| compound | space group | theory | V/N [Å3/atom] |
|---|---|---|---|
| In6Mg2SrBa | C222 | PET-OMat-S (machine-learned potential) | 30 |
| Bi4SeTe5 | Imm2 | r2SCAN meta-GGA | 33 |
| AlGa2B2As5 | Cm | r2SCAN meta-GGA | 19 |
| Al4Mo | I4/m | DFT (PBEsol) | 15 |
| AuCuRb2Cl6 | I4/mmm | HSE06 hybrid DFT | 29 |
| Y3GeTe2 | C2/m | DFT (PBEsol) | 27 |
| AlLu2LaO6 | Pmn2_1 | SevenNet-0 (machine-learned potential) | 13 |
| CdZn3Ca3 | Imm2 | r2SCAN meta-GGA | 25 |
| Al3Ir | Pnma | PET-OMAD-S (machine-learned potential) | 16 |
| Ta2CdO6 | C2/m | MACE-MPA-0 (machine-learned potential) | 14 |
| CaLa2Pt2 | P4/mbm | r2SCAN meta-GGA | 27 |
| Ni2CoW2Si4 | Imm2 | PET-OMat-S (machine-learned potential) | 14 |